Calculated properties

lone Sn ad-atom on Rh(111) by RPBE (remark: the same calculation in r2SCAN+rVV10 missed its lab check on barriers) → Ed (hopping, easiest direction) 0.110 eV
the aqueous cleavage of the Sn-O bond of Sn(OH)3-OIn(OH)2(H2O) (a cluster model of an oxide of In, Ga, Zn or Sn, such as IGZO or ITO) by water, 3 further explicit waters, in pure water, hydrolysis by ωB97M-V/C-PCM//B3LYP-D4 (remark: this method missed its lab check; the change with temperature is unreliable; the metal has fewer neighbors than in many solids, so may react far more easily than its film; the metal may hold too few waters; ωB97M-V's barriers on metals are below measured ones; forms with a further bridge, which can be much lower, were left out) → log10 of the reaction rate per bond in 1/s from the Eyring equation for pure water at 80 °C 6.8, log10 of the reaction rate per bond in 1/s from the Eyring equation for pure water at 160 °C 8.2
cubic diamond (C), N–Ge defect pair (NC–GeC), lowest-energy structure taken separately for each charge by HSE → ε(0/-1) − E_VBM at ΔV/V = -1.5% (hydrostatic) 4.379 eV, ε(0/-1) − E_VBM at ΔV/V = +1.5% (hydrostatic) 4.325 eV, charge transition level ε(0/-1) relative to the VBM at -2% biaxial strain in the (001) plane, most favorable defect orientation 3.965 eV, charge transition level ε(0/-1) relative to the VBM at +2% biaxial strain in the (001) plane, most favorable defect orientation 3.907 eV, (0/-1) charge transition level above the VBM at -1% strain under uniaxial stress along [110], most favorable defect orientation 4.211 eV, (0/-1) charge transition level above the VBM at +1% strain under uniaxial stress along [110], most favorable defect orientation 4.199 eV
gaseous InH3(OMe2), name: (dimethyl ether)trihydridoindium by binary-encounter-Bethe (BEB) theory on G0W0 levels//ωB97X-D3(BJ) (remark: this method missed its lab check) → maximum total EI cross section 13.5 Å²
cubic InP (F-43m), In primary knock-on atom (PKA), PKA bonded to 4 P, 144-atom supercell, T = 0 K, recoil about 3° off [111] and 3° from the direction to a bonded neighbor, impact parameter 0.1 Å with the P atom 2.5 Å ahead by r²SCAN molecular dynamics (remark: not checked against measurements; from the kinematics of one head-on collision with a free atom) → minimum incident Xe ion energy to transfer the threshold displacement energy (any surviving defect) 11.5 eV, minimum electron kinetic energy to reach the recoil threshold for any residual lattice damage 422 keV
clean (111) facet of bixbyite-structured In2O3, reacted SiH2Cl2 (split into ClH2Si (on O) and Cl (on In)), areal coverage of 0.56 per square nanometer by r²SCAN on r²SCAN+rVV10 geometries (remark: other products may be lower) → adsorption-induced vacuum level shift ΔE_vac (relative to the surface without adsorbate) -0.05 eV
adsorbed H2 on hydroxylated bixbyite-type Y2O3(111), 3.1 bridging OH/nm², associative (non-dissociative) adsorption at 0.52 nm⁻² by r²SCAN+rVV10 → surface deformation energy 0.00 eV, adsorbate distortion energy 0.00 eV, adsorbate-surface interaction energy E_int at the adsorbed geometry -0.14 eV, nonlocal vdW term of the adsorption energy -0.05 eV, change in zero-point energy upon adsorption 0.08 eV, top harmonic vibrational wavenumber of the adsorbate 4279 cm^-1
rearranged form of amorphous InGaZnO4 with OH, then modified (added HF: 3.4 per nm²), recoil ejection of Zn from the surface, kick along the outward normal to the Zn atom, which has 3 Zn-O and 1 Zn-F bonds to the surface and lies 1.29 Å below the highest atom, 1.16 nm² cell at 0 K, one trajectory after a recoil of 10.38 eV, the departing fragment being the kicked atoms with any ligands that hung on them, less any that have broken away by r²SCAN molecular dynamics (remark: may be off, as the trajectory didn't conserve energy well; a learned potential made the glass) → kinetic energy of the leaving fragment in the normal direction, t = 194.8 fs 0.89 eV, kinetic energy of the leaving fragment in the normal direction, t = 221.8 fs 1.01 eV, kinetic energy of the leaving fragment in the normal direction, t = 251.83 fs 1.01 eV, kinetic energy of the leaving fragment in the normal direction, t = 285.1 fs 0.29 eV
tetragonal Ru2Al3 (I4/mmm), Ru-site Zr (ZrRu) by r²SCAN (remark: not checked against measurements) → dissolution energy of Zr with elemental bulk Zr and Ru as reference states 1.61 eV
alpha-quartz SiO2 (P3221), S–Ga defect pair (SO–GaSi), charge +2, C1 symmetry, local vibrational mode: the only one, mainly a stretch of O-S, in a phonon gap by RPBE at r²SCAN's lattice (remark: its lab check passed, but had no case like this; may lie within the host's longitudinal optical band) → harmonic vibrational frequency 841 cm^-1
WSSe/WSSe bilayer whose lower layer has its S side up and upper layer its S side down (Se-W-S then S-W-Se from the bottom), sliding from AbA BcB to AbA CaC, under a normal load of 1 GPa, stacking sequence read from the bottom, uppercase = anion by DFT-LDA (remark: not checked against measurements) → 2D stiffness coefficient C11 of a single layer 145.8 N/m, 2D stiffness coefficient C12 of a single layer 27.4 N/m
ordinary Hf-O bond near the o-phase HfO2(100)/a-SiO2 interface, 0.6 Å into the orthorhombic HfO2 from interface 1, total charge 0, reaction: Hf-O + H2O → Hf-OH + H-O by r²SCAN+rVV10 (remark: one path at one site in one model; not checked against measurements) → reaction energy 0.31 eV
Cl-doped Σ27 (115)[1-10] symmetric tilt grain boundary in fcc Cu, GB solute coverage = 1.0 atoms nm⁻² by GGA-PBEsol (remark: the same calculation in r2SCAN missed its lab check; may depend on the cell's size) → E_seg at the most stable site (reference: most stable site in bulk Cu, negative = bound) -0.45 eV
quartz-type GeO2, Ge-site Be (BeGe) by DD-RSH-CAM → lowest stable charge state -2 e
W2 supported on Si(100)-2×1 saturated with OH and H (one of each per dimer, all OH on the same side of the row), energetically lowest form found, including reactive binding to the surface by HSE06+D3(BJ)//r²SCAN+rVV10 (remark: the same calculation in r2SCAN+rVV10 missed its lab check; may include a change of the surface itself; an atom lies within the surface; the lowest form lies wholly beneath the top layer; it reacts with the surface, and a lower structure may well be missing) → energy gain per atom on clustering of isolated adatoms (positive if clustering is favourable) 0.22 eV
amorphous gallium zinc oxide with an atomic Ga:Zn ratio of 1:2, Ga atom (bonded to 4 O; 3.62 Å from the defect) at interstitial H (charge +1; as a hydroxyl; nearest metals Zn at 2.4 Å, Ga at 2.4 Å, Zn at 2.5 Å, Zn at 2.7 Å and Ga at 2.9 Å) by r²SCAN (remark: such values missed their lab check; a learned potential made the glass; the sign means little, as η is near 1) → ⁷¹Ga QCC (C_Q) 12.2 MHz, asymmetry parameter of the nuclear quadrupole interaction 0.97